Computed values

With SevenNet-0 (machine-learned potential), we obtain for La₃Ir₄Fe₄B₆ (Fmm2, orthorhombic) a volume of 13.4 Å³/atom.
With GGA-PBE, we obtain for α-sodium aluminum dioxide (R3̄m, rhombohedral) a shear modulus (Hill average) of 92.39 GPa, a Young's modulus (Hill average) of 225.1 GPa, an elastic constant C11 of 312.0 GPa, an elastic constant C12 of 89.62 GPa and an elastic constant C13 of 38.60 GPa.